trirutile Ta2VO6
functional: PBEsol+SOC
remark: not the ground state
magnetization M: 0.33 μ_B/atom

VPt2S2Se4 (P3m1, No. 156), ferromagnetic order
functional: r2SCAN-L
magnetization M: 0.13 μ_B/atom